DFT-PBEsol run on monoclinic GeSi2N4 (Pm) finished: shortest distance from N to its first shell of neighbours = 1.722 Å, longest distance from N to its first shell of neighbours = 1.838 Å